With HSE06, we obtain for v_N in beta-trisilicon tetranitride (space group P6₃/m, no. 176) (3-fold Si-coordinated N site, mean distance 1.74 Å, total magnetic moment 1 μB for q = -2 and 0 μB for q = -3) a ΔQ (-2/-3) of 1.67 amu^½ Å and a largest atom displacement on changing charge state, -2/-3 of 0.15 Å. With r2SCAN+rVV10, we obtain for polar orthorhombic ZrO₂ (space group 29) with cation-site Gd at 18.8% and compensating O vacancies on 4.69% of the O sublattice (σ = 0, single SQS configuration, Zr₂₆Gd₆O₆₁) (remark: the polar phase is strongly distorted; a more distorted form of the stress-free polar phase is lower) a mean Born dynamical charge of Gd of 4.00 e, a mean Born dynamical charge of Zr of 5.30 e and a mean Born dynamical charge of O of -2.65 e. With r2SCAN-D4//ωB97X-D3(BJ), we obtain for the gas-phase dissociative electron attachment e⁻ + P(iPr)Cl2 → PCl2 + iPr⁻ (remark: not checked against measurements) a thermochemical threshold at 0 K of 2.89 eV. With PBEsol, we obtain for the band of the symmetric N-H stretch of NH2 bonded to Al (one mode per cell) at the reacting site after the step N-H* + Hf(NEtMe)4 → N-Hf(NEtMe)3* + HNEtMe on AlN(101̄0) passivated with one NH₂ group on every outermost Al and one H atom on every outermost N (cell area 0.9 nm²) (remark: the product may have lower forms) an average length of the bonds undergoing the stretching vibration of 1.024 Å. With r2SCAN+rVV10, we obtain for W_3 cluster supported on a WS₂ monolayer (before reaction with the surface) (remark: this method missed its lab check; rests on an intact structure that is metastable against reacting with the surface; the flat form isn't level) an energy of the heaped or upright form less the flat-lying form of 0.08 eV. Calculations on the aqueous reaction Si(NHSiH₃)₂(NH₂)-NH₂ + HF + H₃O⁺ (Si–N cleavage, silicon nitride cluster model) (associative reaction path, 1 M etchant as a preformed complex, 3 added explicit waters) with ωB97M-V/SMD//B3LYP-D4 (remark: this method missed its lab check; no saddle was found, so a constrained structure stands in for it) yield an electronic energy of TS3 (Si-N bond cleavage) relative to the separated reactants of -128.9 kJ/mol. Calculations on Ca_Si in 3C-carborundum (defect density 1e20 cm-3, +1 charge state, 3 unpaired spins, electron-phonon scattering not included) with PBEsol (partly with r2SCAN force constants) + T-matrix and Boltzmann transport (remark: the same calculation in r2SCAN missed its lab check on dopants that give free carriers; leaves out scattering by the defect's spin or reorientation; from a small supercell, whose images affect the defect strongly) yield a mean phonon-defect scattering rate at 2 THz (mass perturbation only) of 0.014 ns⁻¹, a mean phonon-defect scattering rate at 3 THz (mass perturbation only) of 0.084 ns⁻¹, a mean phonon-defect scattering rate at 4 THz (mass perturbation only) of 0.32 ns⁻¹, a mean phonon-defect scattering rate at 6 THz (mass perturbation only) of 3.0 ns⁻¹, a mean phonon-defect scattering rate at 8 THz (mass perturbation only) of 19 ns⁻¹ and a mean phonon-defect scattering rate at 12 THz (mass perturbation only) of 16 ns⁻¹. Calculations on the first transition state in the aqueous cleavage of the Si-N bond of Si(NH2)2F-NHSiH3 (a cluster model of silicon nitride) by H2O2 (keeping its O-O bond) (3 further explicit waters, etchant at 1 mol/L, associative path; at this point: Si-O forms) with ωB97M-V/SMD//B3LYP-D4 yield a Wiberg bond index (WBI) for the Si-N bond to the departing group of 0.79, an intrinsic atomic orbital (IAO) charge on the Si center of 1.83 e, a leaving-nitrogen IAO charge of -1.19 e and a bond order (Wiberg) of the nascent Si–O bond of 0.15. Calculations on face-centered cubic Rh(110) with one adsorbed F atom in each surface cell (surface cell area 123 Å²) with PBEsol + Boltzmann transport (remark: the same calculation in r2SCAN missed its lab check) yield a fraction of drift momentum lost in surface scattering, 1 - p (0 if specular) of 0.548, a one surface's contribution to (ρ − ρ0)d in a thick film, averaged over all current directions of 3.29 μΩ cm nm, a surface-scattering contribution to the resistivity–thickness product per surface, thick-film limit, current along [11̄0] of 2.51 μΩ cm nm, a surface-scattering contribution to the resistivity–thickness product per surface, thick-film limit, current along [001] of 4.07 μΩ cm nm, a non-specular (diffuse) scattering cross section per defect of 8.3 Å² and a rise in ρd above the clean-surface value, normalised to one defect per nm² of 0.50 μΩ cm nm. Calculations on heavily tin-doped β-Ga₂O₃ (C2/m) with dopants occupying 4.17% of the gallium sites (1.6×10²¹ atoms/cm³) (periodic array of neutral dopants, site beside 6 O, at the undoped r2SCAN lattice, site symmetry m) with r2SCAN (remark: not checked against measurements) yield a Δ(EF − E_CBM) on switching on spin-orbit coupling for the pristine host in the rigid-band approximation (RBA) at the same n-type carrier density of 0.000 eV. Calculations on a Ga atom (bonded to 3 F) of gaseous gallium trifluoride (GaF3) (in the isolated-molecule limit) with RPBE ΔSCF on r2SCAN+rVV10 geometries (remark: its lab check passed, but lacked some of these elements) yield a Ga 2p3/2 binding energy shift relative to Ga bonded to 3 C in gas-phase trimethylgallium of 3.76 eV. Calculations on orthorhombic SrAu₂In₂ (space group Pnma, no. 62) (r2SCAN-optimized geometry with lattice parameters b < a < c) with r2SCAN + Boltzmann transport with a constant relaxation time (remark: this method missed its lab check on Hall coefficients for a constant mean free path) yield an ordinary RH at 295 K (H ∥ a, low-field limit, negative if electron-like) of 1.74 ×10⁻¹⁰ m³/C, a low-field ordinary Hall constant at 295 K for a field applied along the b direction (positive if hole-like) of 2.45 ×10⁻¹⁰ m³/C, a 295 K low-field ordinary Hall coefficient (B along c, electrons negative, holes positive) of 3.24 ×10⁻¹⁰ m³/C and a direction-averaged initial slope dρ_H/dB of the ordinary Hall resistivity at 295 K (negative if electron-like) of 2.48 ×10⁻¹⁰ m³/C. Calculations on the elementary step NH₂(ads) + O(ads) → NH(ads) + OH(ads) on C54-TiSi₂(111) with Si termination with r2SCAN+rVV10//rev-vdW-DF2 (remark: not checked against measurements) yield a ΔE_rxn (species adsorbed separately) of 0.60 eV. Calculations on an Al atom (bonded to 4 O at 1.73 to 1.79 Å; 5.0 Å into the amorphous Al2O3 from the electrode's outer plane) in a stack of amorphous Al2O3 between TiN(001) electrodes with 5.2 more O per nm² with r2SCAN (remark: one small model of the interface; the stack has a lower, rebuilt form) yield a ground-state Bader charge of Al of 2.58 e and an electron gain on the core-hole atom in bands within about 1 eV of the Fermi level of 0.00. Calculations on atomic oxygen adsorbed as a layer on Hf/N-terminated HfN(100) (surface cell area 1.03 nm²) with rev-vdW-DF2 (remark: not checked against measurements; the surface itself rearranges; the program warned about an electronic state) yield an E_form per adsorbate (mean, 3.9 nm⁻², O₂(g) reference) of -3.75 eV. Calculations on ring opening of adsorbed cyclo[CCCHCHCHCH] to CCHCHCHCHC* on Ru(101̄5) with optB88-vdW//rev-vdW-DF2 (remark: the same calculation in rev-vdW-DF2 missed its lab check) yield an activation energy from the adsorbed reactant of 0.65 eV. Calculations on H₂S on fluorinated cubic bixbyite Y₂O₃(111) at 9.3 F nm⁻² (coverage 0.52 per nm², reacted: split into SH (on Y) and H (on O), 1 S-H bond opened) with RPBE-D3//r2SCAN+rVV10 (remark: not checked against measurements; one of several forms of this termination; other products may be lower) yield an energy change on reactive adsorption of the gas-phase molecule (negative if exothermic) of -0.56 eV. With r2SCAN ΔSCF on r2SCAN+rVV10 geometries, we obtain for a Cl atom (bonded to Ti, and to Ti of the surface; one of 4 alike) of intact adsorbed TiCl4 on clean (100) surface of TiN (adsorbate coverage of 0.86 per nm²) (remark: its lab check passed, but had no case like this) a Cl 2p3/2 binding energy (referenced to the Fermi level, calibrated to one measured line) of 199.18 eV. With RPBE//rev-vdW-DF2, we obtain for SiHCl₃(a) → SiCl₃(a) + H(a) on CoSi₂(110)-Co/Si (remark: not checked against measurements) a ΔE_rxn (species adsorbed separately) of -0.56 eV. Calculations on a surface N atom (bonded to H and 3 Ga; donating an H bond to F; 1.6 Å below the surface's top heavy atom; one of 6 alike) of GaN(10-10), with one F on each top Ga and one H on each top N with PBEsol ΔSCF on r2SCAN+rVV10 geometries (remark: its lab check passed, but had no case like this) yield a N 1s XPS binding energy on the vacuum scale with single-line experimental calibration of 404.77 eV and a N 1s binding energy shift relative to the substrate peak of 0.93 eV. Calculations on Sb_Ti in a-Ti₄₂C₁₇N₄₁ (averaged over sites) with RPBE on r2SCAN geometries (remark: not checked against measurements; a learned potential made the glass) yield an E_sub with μ_Sb and μ_Ti set to the bulk elements of 5.70 eV. With r2SCAN, we obtain for Si₃N₄/Si(001) interface with a nearby nitrogen vacancy (site with 3 bonded Si neighbours, 0.1 Å into Si from interface 1) (remark: one site in one model; the same calculation in HSE06 missed its lab check) an effective electron correlation energy, U_eff, of the defect in charge state 0 of 0.46 eV. Calculations on W(CH₃)* + H* → W* + CH₄* on the silicon-terminated (112) surface of tetragonal WSi₂ with harmonic transition-state theory on r2SCAN+rVV10//rev-vdW-DF2 (remark: the same calculation in rev-vdW-DF2 missed its lab check on barriers; probably too high; only an estimate, as no saddle converged) yield a log10 of the forward reaction rate per site in s⁻¹ at unit coverages and 200 °C of -0.3, a log10 of the forward reaction rate per site in s⁻¹ at unit coverages and 300 °C of 2.1, a log10 of the forward reaction rate per site in s⁻¹ at unit coverages and 400 °C of 3.9 and a log10 kb (s⁻¹ per site, unit coverages) at 300 °C of 10.7. With r2SCAN + harmonic transition-state theory, we obtain for nitrogen interstitial migration in cubic iridium (Ir) (space group Fm3̄m, no. 225) (p(NH₃) = p(H₂) = 1 bar, assuming a dilute solution and no compound formation) (remark: this method missed its lab check on diffusivities) a log₁₀[Φ/(atoms m⁻¹ s⁻¹)] at 100 °C of -55.7, a log₁₀[Φ/(atoms m⁻¹ s⁻¹)] at 400 °C of -20.2 and a log₁₀[Φ/(atoms m⁻¹ s⁻¹)] at 800 °C of -3.6. Calculations on the reaction CH3CH(CH3)N* → CH3C(CH3)N* + H* on Al-terminated θ-CuAl2(001) with harmonic transition-state theory on optB88-vdW//rev-vdW-DF2 (remark: the same calculation in rev-vdW-DF2 missed its lab check on barriers) yield a base-10 logarithm of the forward reaction rate constant in s⁻¹ at 200 °C of 3.5, a base-10 logarithm of the forward reaction rate constant in s⁻¹ at 300 °C of 5.1, a base-10 logarithm of the forward reaction rate constant in s⁻¹ at 400 °C of 6.3 and a log10 kb (s⁻¹ per site, unit coverages) at 300 °C of 10.9. Calculations on the gas-phase silylation Si(CH3)4 + SiH4 → CH3Si(CH3)2SiH3 + CH4 with CCSD(T)//ωB97X-D3(BJ) (remark: not checked against measurements) yield an activation enthalpy at 298 K relative to the separated reactants on the singlet surface of 334.9 kJ/mol. With PBE0-D3(BJ), we obtain for gaseous MgCl(SMe) a d(Mg-Cl), centre to ligand of 2.180 Å, a d(Mg-S), centre to ligand of 2.275 Å, an IAO partial charge of the central Mg atom of 1.52 e and an atoms-in-molecules (AIM) charge of the central Mg atom of 1.64 e. Calculations on a full inhibitor layer of diethyl sulfide (bound by Et2S → C2H5S* + C2H5*) on clean (110) surface of molybdenum (lateral cell area 1.54 nm², 2.6 molecules per square nanometre) with rev-vdW-DF2//r2SCAN+rVV10 (remark: r2SCAN+rVV10 missed its lab check on layers' densities and losses) yield a mean energy of reaction per molecule of -3.16 eV and a reaction energy for refilling the vacancy left by the most weakly bound molecule of -2.90 eV. With ωB97M-V/C-PCM//B3LYP-D4, we obtain for aqueous-phase silicon–oxygen bond scission by OH⁻ in silicon oxynitride modeled as the SiF₃-OSi(NH₂)₃ cluster (associative pathway, 3 additional explicit waters, etchant concentration 1 mol/L) (remark: this method missed its lab check; in ωB97M-V/SMD it lies below a neighboring minimum, so is no barrier from that side) a ΔG‡ of TS2 (2 H transfers) measured from the separated reactants at 25 °C of 10.3 kJ/mol, a G(TS3, Si-O forming) − G(separated reactants) at 25 °C of -34.4 kJ/mol and a free energy of the H-transfer transition state TS4 relative to the isolated reactants at 25 °C of -39.2 kJ/mol. Calculations on the process H₂O₂ + SiH(GeH₃)₂(SiH₃) → H₂O + SiH(GeH₃)(SiH₃)(OGeH₃) in the aqueous phase (undissociated solutes at 1 mol L⁻¹ in pure water, no explicit solvent molecules) with DLPNO-CCSD(T)/CBS//B3LYP-D4 plus ωB97M-V/SMD solvation (remark: checked against only a few measurements) yield a ΔrG(25 °C) of -412.1 kJ/mol. Calculations on the gas-phase dissociative ionization e⁻ + NbCl4(NHMe) → NbCl3(NHMe)⁺ + Cl + 2 e⁻ with B2GP-PLYP-D3(BJ)//ωB97X-D3(BJ) (remark: not checked against measurements) yield a thermochemical threshold at 0 K of 10.19 eV. With RPBE on rescaled rev-vdW-DF2 geometries, we obtain for In-doped ferromagnetic Co(0001) (one Co site substituted, 1.9 Å below the surface) (remark: the same calculation in rev-vdW-DF2 missed its lab check on pure metals) an E_sub (In from InH₃(g) − 3/2 H₂(g), Co to FM bulk Co) of -0.34 eV and a segregation energy ΔE_seg referenced to a like site 4.0 Å beneath the surface (negative values favour this site) of 0.18 eV.